Simulation summary

Calculations on gaseous BaI (name: barium monoiodide) with ωB97M-V//ωB97X-D3(BJ) yield a Ba 6s weight in the hole orbital created by vertical ionization of 87 %, a fraction of the vertically ionized orbital outside the occupied free-atom shells of 10 % and a hole-orbital RMS radius (vertical ionisation) of 2.7 Å.